Calculated properties

We ran r²SCAN on a tungsten atom occupying a copper lattice site (W_Cu) in stannite Cu₂CdSiTe₄ (space group I4̄2m) (25% W doping) and found that its calculated E_gap (HOMO-LUMO) is 0.000 eV. We ran r²SCAN on Sr2Ir2CuSi3 (space group Amm2) and found that its volume is 18.9 Å³/atom. We ran HSE06 on the (100) surface of CaYAgS3 (space group P21/m) (7.3 Å film) and found that its E_vac − E_CBM is 3.83 eV. We ran r²SCAN on a tin atom occupying an indium lattice site (Sn_In) in lithium indium gallium sulfide Li₂InGaS₄ (space group I4̄) (1/4 substitution) and found that its a is 5.652 Å, its cell length c is 10.84 Å, its average distance from the impurity site to the 4 nearest atoms is 2.585 Å and its volume change per atom is 1.143 %. We ran r²SCAN on a neutral palladium-on-silver antisite (Pd_Ag) (site 1 of 2) in Pd₁₂Ag₃Cu intermetallic (space group P4/mmm) (calculated in a cell of 32 atoms) and found that its mean density of states in a window of roughly ±0.4 eV centred on E_F is 1.071 states/eV per atom. We ran r2SCAN+rVV10 on the iron tantalum oxide FeTa₂O₆ (space group C2/m) (remark: doubtful: it includes the strain energy of another functional's geometry) and found that its E_f is -2.69 eV/atom. We ran HSE12s on the (11-20) surface of RbAuTe (space group P63/mmc) (9.4 Å film) and found that its calculated bandgap is 2.55 eV. When Zn₈Se₃Te₅ (space group P3m1) is calculated with vdW-DF2, the calculated width of the largest electronic gap close to E_F is 0.334 eV and the calculated E_gap (HOMO-LUMO) is 0.334 eV. When an isolated sheet of InSb₂Te₄ (space group R3̄m) (2 monolayers) is calculated with rev-vdW-DF2, the mean density of states in a window of roughly ±0.2 eV centred on E_F is 0.448 states/eV per atom. When a neutral titanium vacancy defect (Vac_Ti) (site 2 of 2) in titanium tantalum silicide Ti₃Ta₃Si₄ (space group C2) (vs. pure elements, 30 atoms/cell) is calculated with PET-OMAD-S (machine-learned potential), the energy of formation is 3.63 eV. When neutral interstitial fluorine (Fᵢ) in InAlPAs (space group I2₁2₁2₁) (vs. pure elements, 32 atoms/cell) is calculated with r2SCAN+D3(BJ)-ATM (remark: doubtful: it includes the strain energy of another functional's geometry), the energy of formation is -2.12 eV. We ran MACE-MPA-0 (machine-learned potential) on the (10-10) surface of LaPd2Ga (space group P63/mmc) (11.4 Å film) and found that its surface energy is 1.23 J m⁻². When a (001) slab of CrPd₂Au₆ intermetallic (space group C2/m) (t_film = 6.1 Å) is calculated with TM (remark: not the ground state), the calculated bandgap is 0.00 eV. When ScAsS4 (space group P-1) is calculated with rev-vdW-DF2, the volume is 22.4 Å³/atom. We ran HSE06 on a tantalum atom occupying a niobium lattice site (Ta_Nb) in NbIr₂Rh intermetallic (space group P4/mmm) (12.5% Ta doping) and found that its mean density of states in a window of roughly ±0.4 eV centred on E_F is 0.292 states/eV per atom. We ran LDA on a (100) slab of zirconium manganese phosphide ZrMn₂P₂ (space group I4/mmm) (t_film = 7.6 Å) (remark: doubtful) and found that its E_vac − E_F is 4.71 eV. We ran HSE06 on the (110) surface of TiAu3Zn2 (space group P4/mmm) (4.3 Å film) and found that its calculated bandgap is 0.00 eV. When the (101) surface of La5Cu4Zn (space group P4/mmm) (3.5 Å film) is calculated with HSE06 (remark: doubtful: it includes the strain energy of another functional's geometry), the surface energy is 1.09 J m⁻². When a neutral zinc vacancy defect (Vac_Zn) (site 2 of 2) in CaAu₆Zn₆ intermetallic (space group C2/m) (vs. pure elements, 26 atoms/cell) is calculated with PBEsol, the energy of formation is 0.87 eV. When a (010) slab of strontium iodide SrI₂ (space group Pbca) (t_film = 22.7 Å) is calculated with HSE06, the valence band maximum below the vacuum level is 7.16 eV. When Zn₄SSe₂Te (space group Amm2) is calculated with PBEsol, the volume is 22.9 Å³/atom. When a neutral Sr-on-Pb antisite in Sr4PbO5 (space group I4) (40-atom cell) is calculated with HSE06, the calculated width of the largest electronic gap close to E_F is 3.704 eV and the calculated E_gap (HOMO-LUMO) is 3.704 eV. When Sc₄CuC₂Sb (space group P6̄m2) is calculated with vdW-DF3-opt1, the mean density of states in a window of roughly ±0.4 eV centred on E_F is 0.495 states/eV per atom. When the (100) surface of Pb2SnS3 (space group Immm) (6.2 Å film) is calculated with PBEsol (remark: doubtful), the E_vac − E_F is 4.28 eV.